DFT results

Crystal; Space group; Method; Remark; Result
AlPrSi; I4_1md, #109; GGA-PBE; 4f moments left out; magnetic moment 0.00 Bohr magnetons per atom
WCrCl6; P2/m, #10; r2SCAN+U; -; computed direct band gap 1.96 eV
ZnPdCa; Pnma, #62; r²SCAN; -; "D_calc 5.88 g/cm³; decomposition energy (negative if stable) -16 meV atom⁻¹; E_coh 3.20 eV per atom; electronic density of states at the Fermi level N(EF) 0.35 per eV per atom"
cadmium orthogermanate (Cd2GeO4); Fd-3m, #227; r2SCAN+U; -; formation enthalpy -1.59 eV per atom
BeSc3C; Pm-3m, #221; r²SCAN; -; "maximum magnetic moment on an individual atom 0.23 μ_B; magnetic polarization J 0.12 T; abs((N_↑ − N_↓)/(N_↑ + N_↓)) at EF 58 %; lowest energy among non-FM spin configurations, referenced to FM 47 meV per magnetic atom"
U3ScSb2Te3; P6_3/mcm, #193; r2SCAN+rVV10; -; V/N 27.2 Å^3/atom
SnCdFr2Te4; I-42m, #121; r2SCAN+rVV10; -; magnetic moment 0.00 Bohr magnetons per atom
CdHg4O5; Ama2, #40; r2SCAN+rVV10; -; "shear modulus μ 15 GPa; elastic modulus 41 GPa"
TlRuCe; P4/nmm, #129; r²SCAN; -; "D_calc 10.51 g/cm³; E_coh 4.53 eV per atom; electronic density of states at the Fermi level N(EF) 0.53 per eV per atom"
VFe2B2; Cmmm; r²SCAN; -; "D_calc 6.72 g/cm³; E_coh 5.70 eV per atom; electronic density of states at the Fermi level N(EF) 0.536 per eV per atom"
VCrFe2O6; R-3, #148; r²SCAN; -; magnetic moment 0.50 Bohr magnetons per atom
Sc2Mg4Cu5Zn3; R-3m; r²SCAN; -; "D_calc 5.29 g/cm³; E_coh 2.90 eV per atom; electronic density of states at the Fermi level N(EF) 0.364 per eV per atom"